Simulation summary

- Si(001)-2x1 with a chemisorbed H layer, band of the twist of BH2 bonded to two Si (one mode per cell) at the reacting site after the step BH3(g) + H* → BH2* + H2(g) (at a surface Si atom), slab model with a cell area of 2.4 nm²: GGA-PBEsol (remark: not checked against measurements; the product may have lower forms) IR intensity per cell with the field normal to the surface 0.0 km/mol
- α-cristobalite SiO2(101) with 4.9 single silanols per nm², band of the antisymmetric N-H stretch of NH2 bonded to Hf and N (one mode per cell) at the reacting site after the step O-HfCl3* + N2H4 → O-HfCl2(NHNH2)* + HCl (earlier: HfCl4 binds at O-H and loses Cl as HCl), 1.6 nm² cell: r2SCAN+rVV10 (remark: not checked against measurements; the product may have lower forms) IR intensity per cell with the field normal to the surface 5.0 km/mol
- β-Si3N4(0001) with 6.0 NH2 and 6.0 NH per nm², band of the bend of NH bonded to two Si (the highest in wavenumber of 4 such; one mode per cell) at the reacting site after the step N-H* + Si(nPr)Cl3 → N-Si(nPr)Cl2* + HCl, 1.5 nm² cell: rev-vdW-DF2 (remark: not checked against measurements; the product may have lower forms) IR intensity per cell with the field normal to the surface 80 km/mol